GdScO3 (Pnma, no. 62), uniaxial ε_[001] = -3%, ε⊥ = 0
functional: MACE-MPA-0 (machine-learned potential)
energy relative to the unstrained cell: 10.09 meV/atom
uniaxial stress, positive in tension: -8.518 GPa

rock-salt SrO (Fm-3m), +3.6% shear strain between [001] and [110]
functional: N12
energy relative to the unstrained cell: 3.873 meV/atom
shear stress: 2.056 GPa

InN (F-43m, no. 216), (110) plane strained biaxially by -1.5%
functional: GGA-PBEsol
energy relative to the unstrained cell: 5.247 meV/atom
mean in-plane stress, positive in tension: -3.629 GPa

Te (P3121), +4.5% shear strain between [0001] and [1-100]
functional: vdW-DF3-opt1
remark: doubtful: it relaxed to a cell whose proportions differ from the given one's by over 8%
energy relative to the unstrained cell: 10.09 meV/atom
shear stress: 2.251 GPa

NaZnSeH (R-3m), +1.5% biaxial strain in the (11-20) plane, other dimensions held
functional: GGA-PBEsol
energy relative to the unstrained cell: 1.953 meV/atom
mean in-plane stress, positive in tension: 1.123 GPa

LiNbO3-type LiTaO3, under uniaxial strain of +1.5% in the [0001] direction
functional: r²SCAN
energy relative to the unstrained cell: 1.734 meV/atom
uniaxial stress, positive in tension: 3.539 GPa

YInO3 (Pnma), -0.8% biaxial strain in the (010) plane
functional: PET-OMat-S+D3(BJ) (machine-learned potential)
energy relative to the unstrained cell: 1.215 meV/atom
mean in-plane stress, positive in tension: -1.875 GPa

LuScAs2O8 (I-4m2, no. 119), [001]–[100] shear strain: +3%
functional: LDA
energy relative to the unstrained cell: 2.600 meV/atom
shear stress: 2.344 GPa

LaAg2Al2 (I4/mmm, no. 139), (110) plane strained biaxially by -0.75%
functional: PET-MAD-S 1.6 (machine-learned potential)
remark: doubtful: it relaxed to a cell whose proportions differ from the given one's by over 8%
energy relative to the unstrained cell: 0.994 meV/atom
mean in-plane stress, positive in tension: -0.906 GPa

AgGaGeSe4 (I-4, no. 82), under uniaxial strain of +1.2% in the [100] direction
functional: GGA-PBEsol
energy relative to the unstrained cell: 0.361 meV/atom
uniaxial stress, positive in tension: 0.397 GPa

BaLaTe2 (R-3m, no. 166), under biaxial strain of +2% in the (0001) plane, other dimensions fixed
functional: SevenNet-0 (machine-learned potential)
energy relative to the unstrained cell: 7.897 meV/atom
mean in-plane stress, positive in tension: 1.540 GPa

CdZnIn4O8 (R3m, no. 160), under biaxial strain of +1.6% in the (0001) plane, other dimensions fixed
functional: GGA-PBEsol
remark: doubtful: two programs disagree under PBEsol
energy relative to the unstrained cell: 7.110 meV/atom

Pb2MgSnSe4 (P2/m, no. 10), under uniaxial strain of +1.5% in the [010] direction
functional: GGA-PBEsol
energy relative to the unstrained cell: 1.085 meV/atom
uniaxial stress, positive in tension: 0.898 GPa

ordered PbSe0.8Te0.2 (R-3m, no. 166), (0001) plane strained biaxially by -2%
functional: HISS+SOC
energy relative to the unstrained cell: 5.609 meV/atom
mean in-plane stress, positive in tension: -1.461 GPa

ilmenite-type LiNbO3 (R-3), -1% biaxial strain in the (11-20) plane
functional: r²SCAN
energy relative to the unstrained cell: 1.126 meV/atom
mean in-plane stress, positive in tension: -1.649 GPa

HfTaPt10 (C2/m, no. 12), (001) plane strained biaxially by -3%
functional: HSE
remark: doubtful
energy relative to the unstrained cell: 25.42 meV/atom

BN (P-6m2, no. 187), under uniaxial strain of +1.5% in the [0001] direction
functional: LDA
energy relative to the unstrained cell: 0.044 meV/atom
uniaxial stress, positive in tension: 0.417 GPa

Zn2Sn2As3Sb (C2, no. 5), (001) plane strained biaxially by -2.4%
functional: SG4
energy relative to the unstrained cell: 9.514 meV/atom
mean in-plane stress, positive in tension: -2.396 GPa

ordered Mg0.5Zn0.5O (P4/nmm, no. 129), under uniaxial strain of +1.5% in the [100] direction
functional: rMS-RPBEl
energy relative to the unstrained cell: 1.695 meV/atom
uniaxial stress, positive in tension: 3.666 GPa

HfSnO4 (C2/c, no. 15), (100) plane strained biaxially by -0.75%
functional: r²SCAN
energy relative to the unstrained cell: 1.736 meV/atom
mean in-plane stress, positive in tension: -3.321 GPa

Si-III, uniaxial ε_[111] = +2.4%, ε⊥ = 0
functional: PET-MAD-S 1.6 (machine-learned potential)
energy relative to the unstrained cell: 5.715 meV/atom
uniaxial stress, positive in tension: 4.045 GPa

LiCuSc2Se4 (I-42m, no. 121), [100]–[001] shear strain: +3.6%
functional: rev-vdW-DF2
energy relative to the unstrained cell: 1.225 meV/atom
shear stress: 0.432 GPa

chalcopyrite BeGeN2, under biaxial strain of +1.6% in the (100) plane, other dimensions fixed
functional: TM
energy relative to the unstrained cell: 6.278 meV/atom
mean in-plane stress, positive in tension: 7.158 GPa

TaMoVCrC2 (P4mm, no. 99), uniaxial ε_[110] = +2%, ε⊥ = 0
functional: PET-OMat-S (machine-learned potential)
energy relative to the unstrained cell: 7.304 meV/atom
uniaxial stress, positive in tension: 9.691 GPa